Computed values

Within optB88-vdW//rev-vdW-DF2, the reaction Ti(cyclo[CCHCHCHCHCH])(C6H6)* → Ti(C6H6)* + cyclo[CCHCHCHCHCH]* on Si/Ti-terminated C54-TiSi2(131) (axes a < b < c) (remark: the same calculation in rev-vdW-DF2 missed its lab check) is found to have an activation barrier from the adsorbed reactant of 0.80 eV.

Within r2SCAN+rVV10//rev-vdW-DF2, the dissociation of adsorbed Mo(CH2CHCHCH2)3 into adsorbed Mo(CH2CHCHCH2)2(CH2CHCHCH) and H on CH2CHCHCH2-precovered Mo(110) (1.7 CH2CHCHCH2 per nm²) (surface cell area 1.75 nm²) (remark: the same calculation in rev-vdW-DF2 missed its lab check on clean surfaces' barriers) is found to have an activation barrier from the adsorbed reactant of 0.19 eV.

the dissociation of adsorbed TaBr5 into adsorbed TaBr4 and Br on the Cl-covered, Si-terminated TaSi2(10-12) surface (7.9 Cl nm⁻²) (surface cell area 1.53 nm²) was studied in optB88-vdW//rev-vdW-DF2 (remark: the same calculation in rev-vdW-DF2 missed its lab check on clean surfaces' barriers; the surface itself rearranges; the layer rearranges into a lower form than its reference; counts from the reactant's rearranged layer; the top may be too high, as its layer is in a higher form than the reactant's; may include a further rebuilding of the surface), where its activation barrier from the adsorbed reactant equals 1.11 eV.

Within optB88-vdW//rev-vdW-DF2, the SiH3N(CH3)2* → SiH2N(CH3)2* + H* step on Si-terminated t-WSi2(112) at a CO precoverage of 9.6 nm⁻² (surface cell area 1.24 nm²) (remark: the same calculation in rev-vdW-DF2 missed its lab check on clean surfaces' barriers; the surface itself rearranges; the layer rearranges into a lower form than its reference; an adsorbed state may be short-lived; the layer has a lower arrangement that the search missed; the barrier may be far too high, as the path may not begin at the reactant's lowest pose; the saddle has no imaginary mode on a rigid slab; counts from the reactant's rearranged layer; the search may have missed a lower arrangement of the layer; may include a further rebuilding of the surface; the layer is metastable) is found to have an activation barrier from the adsorbed reactant of 0.73 eV.

Within RPBE//rev-vdW-DF2, the reaction AlH(CH3)I* → Al(CH3)I* + H* on Al/Cu-terminated θ-CuAl2(101) is found to have an activation barrier from the adsorbed reactant of 0.22 eV and an energy of the transition state relative to the gas-phase reactant of -0.68 eV.

Within rev-vdW-DF2, the elementary step Ir(hfac)(CO)2* → Ir(hfac)(CO)* + CO* on Al-precovered Ir(111) (11.2 Al/nm²) (1.61 nm² cell, hfac: hexafluoroacetylacetonate) (remark: this method missed its lab check on clean surfaces' barriers; the surface itself rearranges; it may split as it lands; the search may have missed a lower arrangement of the layer) is found to have an activation barrier from the adsorbed reactant of 0.90 eV.

the AlH(CH3)* fragmentation step giving AlH* + CH3* on a RuAl(110) slab with an Al/Ru mixed termination was studied in r2SCAN+rVV10//rev-vdW-DF2 (remark: the same calculation in rev-vdW-DF2 missed its lab check; the slab's lower magnetic state isn't used), where its activation barrier from the adsorbed reactant equals 1.56 eV.

the reaction Hf(CH2)(CH3)Cp2* → Hf(CH3)Cp2* + CH2* on Hf/N-terminated HfN(100) was studied in r2SCAN+rVV10//rev-vdW-DF2 (remark: the same calculation in rev-vdW-DF2 missed its lab check), where its activation barrier from the adsorbed reactant equals 1.05 eV.